Computed values

crystal; symmetry; theory; lowest optical phonon at the zone centre (negative if imaginary) [cm⁻¹]; mean lattice thermal conductivity at 300 K [W/(m K)]; lattice thermal conductivity across the c axis at 300 K [W/(m K)]; lattice thermal conductivity along the c axis at 300 K [W/(m K)]; mean lattice thermal conductivity at 300 K with a single isotope of each element [W/(m K)]
rhombohedral ordered In0.5Al0.5N; R-3m; PBEsol; 184.7; 12.57; 12.49; 12.72; 12.58